First-principles data

With HSE06, we obtain for BaCa$_7$Sn$_{16}$O$_{40}$ (space group Cm, No. 8) (spin polarization neglected) a density ρ of 5.39 g/cm3.
Calculations on the (0001) surface of 1T-TiS2 (space group P-3m1) with r2SCAN+rVV10 yield a surface energy σ of 0.18 J m-2.
With G0W0 with the Bethe-Salpeter equation (from r2SCAN), we obtain for Rb2CdO2 (space group Pbcn) a calculated G0W0+BSE optical gap of 2.77 eV, a lowest direct exciton energy (G0W0+BSE) of 2.82 eV and a calculated exciton binding energy included in the optical gap of 0.43 eV.
In the lab, GdNi2 (Fd-3m) shows a saturation magnetisation of 1.696 T (MgCu2 type, 0 K). With BEEF-vdW, we obtain for GdNi2 (space group Fd-3m) (remark: the magnetic order is undecided) a largest local moment of 6.95 μB, a saturation magnetization of 0.00 T, a Fermi-level spin polarization magnitude of 0.00 % and a min(E$_{non}$-FM) − E$_{FM}$ of -3 meV per magnetic atom.
Calculations on ScOsGe (space group P-62m, No. 189) with r2SCAN yield an atomic volume of 16.1 Å3/atom.
With r2SCAN, we obtain for YIn$_3$S$_6$ (space group R3, No. 146) a heat of formation of -1.13 eV per atom.
With a fit to the RPA's screening (on r2SCAN's bands), we obtain for LuIn3Al8P12 (space group P1) a screening parameter μ of 1.20 Å⁻¹.
Calculations on TaRh7 (space group P4/mmm) with r2SCAN yield an atomic volume of 14.1 Å3/atom.
With r2SCAN+U, we obtain for CdNi$_2$TeO$_6$ (space group R3, No. 146) a calculated direct band gap of 2.03 eV and a calculated band gap with SOC of 1.89 eV.
With r2SCAN, we obtain for ThSc2 (space group Cmcm) a shear modulus μ of 18 GPa and an E-modulus of 49 GPa.
Calculations on LuNi2Ge2 (space group I4/mmm) with r2SCAN yield a density ρ of 9.40 g/cm3, an E$_{hull}$ (compound itself excluded from the hull) of -29 meV/atom, a cohesion energy of 4.91 eV per atom and a density of states at the Fermi level of 0.59 per eV per atom.
Calculations on Cu$_8$H (space group Fm-3m, No. 225) (spin polarization neglected) with r2SCAN yield an atomic volume of 10.5 Å3/atom.
With r2SCAN, we obtain for the (101) surface of Fe$_3$Ir$_{13}$ (space group Amm2, No. 38) a surface energy σ of 2.87 J m-2.
Calculations on the (11-2) surface of Pb$_7$BeTi$_{12}$O$_{32}$ (space group Cm, No. 8) with r2SCAN+rVV10 yield a surface energy σ of 0.78 J m-2.
Calculations on FeNiP (space group Pnma, No. 62) with r2SCAN yield a bulk modulus of 160 GPa.
Calculations on the (10-11) surface of Lu$_5$Si$_3$C (space group P6$_3$/mcm, No. 193) with r2SCAN yield a work function Φ of 2.98 eV.